| Compound | Symmetry | Functional | Result |
|---|---|---|---|
| Sr4Bi2S | Cmce, orthorhombic | r²SCAN+rVV10 | electron mass parallel to the c-axis 0.13 m₀; electron effective mass me* along the b direction 0.17 m₀; effective electron mass in the a direction 0.17 m₀ |
| CsInSnI4 | I4mm, tetragonal | r²SCAN+rVV10 | conduction-band effective mass parallel to the ab plane 0.14 m₀; electron mass parallel to the c-axis 7.4 m₀ |
| potassium trichlorostannate | R3c, rhombohedral | r²SCAN+rVV10 | conduction-band effective mass parallel to the ab plane 1.6 m₀; electron mass parallel to the c-axis 2.2 m₀ |
| Er3CuSnS7 | P6_3, hexagonal | DFT-r2SCAN | conduction-band effective mass parallel to the ab plane 1.3 m₀; electron mass parallel to the c-axis 0.35 m₀ |
| Fr2CuCr4O14·2H2O | P-1, triclinic | r²SCAN+U | effective electron mass at 5° to the c direction 25 m₀ |
| GaSe2 | P1 | r²SCAN+rVV10 | effective mass of electrons at an angle of 23° to [1−11] 0.57 m₀; effective mass of electrons at an angle of 21° to [110] 0.74 m₀; effective mass of electrons at an angle of 13° to [10−1] 1.5 m₀ |
| C19H16N4S | P-1 | r²SCAN+rVV10 | electron effective mass at 6° from the a axis 5.9 m₀; effective mass of electrons (11° from the normal to the a–c plane) 31 m₀; effective electron mass at 17° to the c direction 32 m₀ |
| Cr5Ga | Cmmm, orthorhombic | DFT-r2SCAN | electron effective mass me* along the b direction 0.47 m₀; electron mass parallel to the c-axis 1.9 m₀; effective electron mass in the a direction 2.2 m₀ |
| C26H16N6 | P-1, triclinic | r²SCAN+rVV10 | effective electron mass in the a direction 2.1 m₀; effective mass of electrons (15° from the normal to the a–c plane) 32 m₀ |
| Ca5(PO4)3Cl | P63/m | DFT-r2SCAN | conduction-band effective mass parallel to the ab plane 0.59 m₀; electron mass parallel to the c-axis 0.48 m₀ |
| CaCuSbTe3 | P2_1/m, monoclinic | r²SCAN+rVV10 | electron effective mass me* along the b direction 0.19 m₀; effective mass of conduction electrons along a direction inclined 3° to the reciprocal lattice vector a* 0.46 m₀; effective electron mass at 3° to the c direction 1.4 m₀ |
| C13H9NO2 | P2_1, monoclinic | r²SCAN+rVV10 | effective mass of conduction electrons along a direction inclined 11° to the reciprocal lattice vector a* 2.6 m₀; electron effective mass me* along the b direction 5.0 m₀; effective electron mass at 11° to the c direction 6.4 m₀ |